DFT results

rutile tin dioxide, In_Sn-H_i associate, charge +1, spin 1/2, about C1 symmetry, nucleus: Sn with 6 O at 2.00 to 2.17 Å, 2.17 Å from the atom with the most spin; r2SCAN on HSE06 geometries (remark: the isotropic part lacks core polarization); Fermi contact term of the ¹¹⁹Sn hyperfine interaction: 124 MHz; anisotropic ¹¹⁹Sn hyperfine coupling constant b (A∥ = a + 2b): 4.22 MHz